- homogeneous gas reaction NiCl2 + H → NiCl + HCl (abstraction by H): ωB97M-V//ωB97X-D3(BJ) (remark: this method missed its lab check on transition metals' reaction enthalpies) 298 K reaction enthalpy -84.3 kJ/mol, Gibbs free energy of reaction at 100 °C and 1 bar -96.0 kJ/mol, Gibbs free energy of reaction at 200 °C and 1 bar -99.4 kJ/mol, Gibbs free energy of reaction at 300 °C and 1 bar -102.5 kJ/mol, Gibbs free energy of reaction at 400 °C and 1 bar -105.5 kJ/mol
- clean TiN(100), reaction Ru(EtCp)2 → C14H17Ru* + H* (by C-H scission, on the surface's metal atoms; Ru(EtCp)2 = bis(ethylcyclopentadienyl)ruthenium) at a full inhibitor layer of 1,3-dimethylimidazol-2-ylidene (bound by IMe → C5H7N2* + ½ H2; 3.4 per nm²), less one molecule per cell,, 1.78 nm² cell: r2SCAN+rVV10 (remark: not checked against measurements; a higher saddle may lie on the way; an unconfirmed saddle) ETS relative to the separated reactants 0.98 eV, activation energy Ea referenced to the adsorbed state 1.96 eV, change in transition-state energy due to the inhibitor (inhibited − uninhibited, most favorable site on each) 0.65 eV
- (111) intrinsic stacking fault in a random fcc Cu0.833Zn0.167 alloy, without segregation: PBEsol on r2SCAN geometries (remark: the same calculation in r2SCAN missed its lab check) stacking fault energy (SFE) 2.9 mJ/m²
- a-Al2O3 (7.2 OH/nm²), MoO2Cl2 adsorbed on a full inhibitor layer of butylamine (bound by BuNH2 + OH* → C4H10N* + H2O; 3.6 per nm²), 1.11 nm² cell: HSE06-D3(BJ)//r2SCAN+rVV10 (remark: not checked against measurements; one patch of a glass that a learned potential made; the slab has a lower form) adsorption energy for molecular (undissociated) adsorption, negative if favorable -1.12 eV
- IrLaSi in P213, cubic, r2SCAN structure: r2SCAN + SOC + Boltzmann transport with a constant mean free path (remark: the same calculation in r2SCAN missed its lab check) low-field Hall coefficient R0 at T = 295 K 8.36 ×10⁻¹⁰ m³/C
- clean Cu(111), Hf(NO3)4 adsorbed on a full inhibitor layer of acetylacetone (enol) (bound by Hacac → C5H7O2* + ½ H2; 2.7 per nm²), less one molecule per cell,, 1.48 nm² cell, gas at 10 Pa: transition-state theory on optB88-vdW//r2SCAN+rVV10 (remark: not checked against measurements; with estimated vibrations) log10 of the equilibrium site occupancy (fraction of sites) by the intact molecule at 250 °C, neglecting reactions 0.0
- HCHO on the (111) surface of iridium: rev-vdW-DF2 (remark: some starts fell apart, so it may be short-lived) ΔZPE_ads 0.1 eV, Bader net charge Q_ads -0.45 e, adsorbate-induced work function change, one adsorbate per 1.03 nm² -0.28 eV, highest harmonic vibrational frequency of the adsorbate 3008 1/cm
- fragmentation of adsorbed HN(CH3)2 into adsorbed N(CH3)2 and one hydrogen adatom on the Si-terminated (112) face of tetragonal MoSi2 with silicon predeposited at an areal density of 14.5 atoms/nm², 1.24 nm² cell: RPBE//rev-vdW-DF2 (remark: the layer is metastable) Ea of the reverse step, with the products adsorbed apart as the reference 1.62 eV, Ea,app (from the gas-phase reactant) 0.18 eV, ΔETS relative to the clean surface (gas-phase reference for both) -0.18 eV